interstitial H in amorphous Ga-Sn-Zn oxide (Ga:Sn:Zn = 1:2:4), charge -1, with H bonded to Zn at 1.68 Å, Zn at 2.09 Å, and 2.44 Å from the nearest O by r2SCAN (remark: a learned potential made the glass; this method's wavenumbers just missed their lab check) → highest harmonic wavenumber of H 1426 cm⁻¹, Bader net charge on hydrogen -0.48 e
H interstitial in amorphous In-Ga-Sn-O (In:Ga:Sn = 4:1:1), charge -1, H coordinated by 2 In (1.85 Å, 1.98 Å), nearest-neighbour O of H at 2.57 Å by r2SCAN (remark: a learned potential made the glass; this method's wavenumbers just missed their lab check) → highest harmonic wavenumber of H 1410 cm⁻¹, Bader net charge on hydrogen -0.44 e